DFT results

4H-silicon carbide, F–F complex (F_C–Fᵢ), 4H polytype, charge +1, spin 1/2, on the quasi-cubic site of C, about C1 symmetry, nucleus: Si with 1 F at 1.76 Å and 3 C at 1.83 to 1.85 Å, 3.64 Å from the atom with the most spin / PBEsol on HSE06 geometries (remark: probably depends on the cell's size) / net spin on the atom (in its Voronoi cell) 0.080 electrons
silicon-I, Cr on a lattice site (CrSi), charge 0, spin 1, about Td symmetry, nucleus: Cr with 4 Si at 2.44 to 2.45 Å, part of the defect and with the most spin / PBEsol on HSE06 geometries (remark: may be spin-contaminated) / net spin on the atom (in its Voronoi cell) 2.683 electrons
hafnon (hafnium silicate), Hf vacancy (VHf), charge +2, spin 1, about C2 symmetry, nucleus: Si with 4 O at 1.62 to 1.63 Å, 3.38 Å from the atom with the most spin / r²SCAN on HSE06 geometries (remark: the state is in doubt) / net spin on the atom (in its Voronoi cell) -0.001 electrons
monoclinic hafnium oxide, Ta in an interstitial position (Taᵢ), charge -2, spin 1/2, about C1 symmetry, nucleus: Ta with 5 O at 2.12 to 2.22 Å and 3 Hf at 2.56 to 2.84 Å, part of the defect and with the most spin / DD-PBE0 on HSE06 geometries (remark: this charge is never the stable one) / net spin on the atom (in its Voronoi cell) 0.495 electrons
HZO (HfZrO₄) [#7], H–O complex (Hᵢ–Oᵢ), polar orthorhombic phase, Hf and Zr in alternate (001) planes, charge 0, spin 1/2, about C1 symmetry, nucleus: Hf with 8 O at 2.10 to 2.64 Å, 2.13 Å from the atom with the most spin / HSE06 (remark: this charge is never the stable one) / net spin on the atom (in its Voronoi cell) -0.002 electrons / net d spin on the atom (in its PAW sphere) -0.002 electrons
beta-Si3N4 [P63/m], Al on Si's site next to interstitial O, charge +1, spin 1, about C1 symmetry, nucleus: Si with 4 N at 1.72 to 1.74 Å, 3.49 Å from the atom with the most spin / HSE06 / net spin on the atom (in its Voronoi cell) 0.005 electrons / net s spin on the atom (in its PAW sphere) -0.002 electrons / net p spin on the atom (in its PAW sphere) -0.004 electrons / net d spin on the atom (in its PAW sphere) 0.006 electrons
zinc blende SiGe [#216], Ge vacancy (VGe), an ordered alloy, charge -3, spin 1/2, about C2v symmetry, nucleus: Si with 4 Ge at 2.40 to 2.43 Å, 4.32 Å from the atom with the most spin, mean of 4 alike / PBEsol on HSE06 geometries (remark: a lower, rearranged state exists; the state is in doubt) / net spin on the atom (in its Voronoi cell) 0.017 electrons
alpha-quartz SiO2 [P3221], Cr on Si's site, charge -1, spin 3/2, about C2 symmetry, nucleus: Si with 4 O at 1.57 to 1.63 Å, 3.2 Å from the atom with the most spin, mean of 2 alike / DD-PBE0 on HSE06 geometries / net spin on the atom (in its Voronoi cell) 0.007 electrons